First-principles data

When MgZnS$_{2}$ in P3m1, #156 ((0001)-plane biaxial strain: +2.4%, cell clamped out of plane) is calculated with PBEsol, the calculated bandgap is 2.16 eV.

When BaNi$_{2}$Al$_{2}$ in C2/m, #12 is calculated with optB86b-vdW, the calculated bandgap is 0.00 eV.

When BaNi2Si in R-3m is calculated with HSE06, the calculated bandgap is 0.00 eV.

We ran LDA on In3Ga2Tl2P7 in R3m (remark: doubtful: it includes the strain energy of another functional's geometry) and found that its enthalpy of formation is -0.11 eV per atom.

We ran r2SCAN+rVV10 on h-boron nitride (strained +1.5% in shear between [0001] and [1$\bar{1}$00]) and found that its strain energy per atom is 0.036 meV/atom and its shearing stress (τ) is 0.091 GPa.

We ran rVV10 on ZrSe$_{2}$Cl$_{2}$ in C2/m, #12 and found that its enthalpy of formation is -1.43 eV per atom.

When Ba$_{2}$LaTaO$_{6}$ in C2/m, #12 (-3% (001) biaxial strain) is calculated with r2SCAN+D3(BJ), the cell volume per atom is 15.6 Å³/atom.

We ran MACE-MPA-0 (machine-learned potential) on InGaSe3 in Cc and found that its cell volume per atom is 28.8 Å³/atom.

We ran r2SCAN+rVV10 on TiZrSSe3 in P3m1 and found that its cell volume per atom is 23.2 Å³/atom.

When AgTl$_{3}$As$_{2}$Se$_{2}$ in P$\bar{4}$m2, #115 is calculated with r2SCAN+D3(BJ)-ATM, the cell volume per atom is 29.7 Å³/atom.

When V2CGe in P63/mmc (+3.38% shear strain between [1-100] and [11-20]) is calculated with PBEsol, the calculated bandgap is 0.00 eV. Measurements on unstrained V2CGe (MAX phase, P63/mmc) find a band gap of 0 eV (a metal, no gap).

We ran HSE06 on Cd3ZnS2Te2 in P3m1 (at 6 GPa) (remark: without LO-TO splitting) and found that its top zone-centre optical mode is 341 1/cm.

When rock-salt TaC in Fm-3m (+3% uniaxial strain along [111]) is calculated with PET-MAD-S 1.6 (machine-learned potential) (remark: without LO-TO splitting), the top zone-centre optical mode is 511 1/cm.

When LiTlC in F$\bar{4}$3m, #216 is calculated with PBEsol, the Hill shear modulus is 56.94 GPa, the E$_{VRH}$ is 138.8 GPa, the elastic constant C$_{11}$ is 187.5 GPa, the elastic constant C$_{12}$ is 29.54 GPa, the elastic constant C$_{44}$ is 45.63 GPa and the isotropic Poisson ratio (VRH) is 0.219.

We ran PBEsol on BaVO$_{2}$H in P4/mmm, #123 and found that its cell volume per atom is 12.1 Å³/atom.

We ran rev-vdW-DF2 on Sc3AgGa2 in P4/mmm (remark: doubtful: it includes the strain energy of another functional's geometry) and found that its enthalpy of formation is -0.52 eV per atom.

We ran PET-MAD-S 1.6 (machine-learned potential) on CdHgZnSe$_{3}$ in P3m1, #156 and found that its bulk modulus B$_{0}$ is 51 GPa.

We ran HSE06 on Sc$_{4}$IrAg$_{3}$ in P4/mmm, #123 and found that its cell volume per atom is 19.2 Å³/atom.

When CoInSn$_{4}$ in P4/mmm, #123 (at the lattice parameters of CoAuSn$_{4}$) is calculated with LAK (remark: doubtful), the DOS within ~0.2 eV of E$_{F}$ is 0.518 states/eV per atom.

When Al$_{3}$N$_{2}$P in I$\bar{4}$m2, #119 (at the lattice parameters of Ga$_{3}$N$_{2}$P) is calculated with PET-OMAD-S (machine-learned potential), the minimum optical phonon frequency ω$_{min}$ at the Γ point (imaginary modes negative) is 181.5 1/cm.

We ran r2SCAN+D3(BJ) on TiNbSe4 in P2/m (-2% biaxial strain in the (001) plane) and found that its cell volume per atom is 21.2 Å³/atom.

When BaYTe2F in P4/mmm is calculated with PBEsol (remark: doubtful), the total (electronic + ionic) dielectric constant is 24.9.

When PdCuSn$_{2}$ in Fm$\bar{3}$m, #225 is calculated with LDA, the cell volume per atom is 17.7 Å³/atom.

We ran PBEsol on GaAl2PN2 in P3m1 and found that its DOS within ~0.2 eV of E$_{F}$ is 0.114 states/eV per atom.